Simulation summary

Crystal, Symmetry, Functional, Enthalpy of mixing ΔH_mix from the P1 end members Be₂Ge₂PSbAs₂ and Be₂Si₂PSbAs₂ [meV per atom]
Be₄SiGe₃P₂Sb₂As₄, #1, r²SCAN, 0.261